{"formula": "isolated system of one neutral boron atom and one neutral zinc atom", "case": "lowest-energy electronic solution found, classical scattering integral over the repulsive part of the pair potential, energy as E_CM", "xc": "scalar-relativistic MP2", "remark": "not checked against measurements", "momentum-transfer cross section (at 100 eV) [Å²]": 1.91, "momentum-transfer cross section (at 300 eV) [Å²]": 1.05, "momentum-transfer cross section (at 1000 eV) [Å²]": 0.472, "momentum-transfer cross section (at 3000 eV) [Å²]": 0.189}
{"formula": "an isolated pair of neutral Cd and In atoms", "case": "lowest electronic state found, classical scattering by the repulsive part of the potential, by centre-of-mass energy", "xc": "scalar-relativistic CCSD(T)", "remark": "not checked against measurements", "momentum-transfer cross section (at 100 eV) [Å²]": 5.45}
{"formula": "isolated system of one neutral oxygen atom and one neutral rubidium atom", "case": "lowest-energy electronic solution found, classical scattering integral over the repulsive part of the pair potential, energy as E_CM", "xc": "scalar-relativistic Hartree-Fock", "remark": "not checked against measurements", "momentum-transfer cross section (at 100 eV) [Å²]": 2.65, "momentum-transfer cross section (at 300 eV) [Å²]": 1.60, "momentum-transfer cross section (at 1000 eV) [Å²]": 0.759, "momentum-transfer cross section (at 3000 eV) [Å²]": 0.336}
{"formula": "an isolated pair of neutral S and Ru atoms", "case": "lowest electronic state found, classical scattering by the repulsive part of the potential, by centre-of-mass energy", "xc": "scalar-relativistic r²SCAN", "remark": "not checked against measurements", "momentum-transfer cross section (at 100 eV) [Å²]": 3.64, "momentum-transfer cross section (at 300 eV) [Å²]": 2.32, "momentum-transfer cross section (at 1000 eV) [Å²]": 1.20, "momentum-transfer cross section (at 3000 eV) [Å²]": 0.581}
{"formula": "isolated system of one neutral boron atom and one neutral cesium atom", "case": "lowest-energy electronic solution found, classical scattering integral over the repulsive part of the pair potential, energy as E_CM", "xc": "scalar-relativistic LDA", "remark": "not checked against measurements; the basis may hold a barely bound electron too tightly", "momentum-transfer cross section (at 1000 eV) [Å²]": 0.735, "momentum-transfer cross section (at 3000 eV) [Å²]": 0.307}
{"formula": "isolated system of one neutral beryllium atom and one neutral thallium atom", "case": "lowest-energy electronic solution found, classical scattering integral over the repulsive part of the pair potential, energy as E_CM", "xc": "scalar-relativistic LDA", "remark": "not checked against measurements", "momentum-transfer cross section (at 100 eV) [Å²]": 2.66, "momentum-transfer cross section (at 300 eV) [Å²]": 1.49, "momentum-transfer cross section (at 1000 eV) [Å²]": 0.682, "momentum-transfer cross section (at 3000 eV) [Å²]": 0.299}
{"formula": "isolated system of one neutral silicon atom and one neutral molybdenum atom", "case": "lowest-energy electronic solution found, classical scattering integral over the repulsive part of the pair potential, energy as E_CM", "xc": "scalar-relativistic r²SCAN", "remark": "not checked against measurements", "momentum-transfer cross section (at 100 eV) [Å²]": 3.76, "momentum-transfer cross section (at 300 eV) [Å²]": 2.26, "momentum-transfer cross section (at 1000 eV) [Å²]": 1.10, "momentum-transfer cross section (at 3000 eV) [Å²]": 0.525}
{"formula": "an isolated pair of neutral Xe and Tl atoms", "case": "lowest electronic state found, classical scattering by the repulsive part of the potential, by centre-of-mass energy", "xc": "scalar-relativistic ωB97M-V", "remark": "not checked against measurements", "momentum-transfer cross section (at 100 eV) [Å²]": 6.31, "momentum-transfer cross section (at 300 eV) [Å²]": 4.06, "momentum-transfer cross section (at 1000 eV) [Å²]": 2.36, "momentum-transfer cross section (at 3000 eV) [Å²]": 1.31}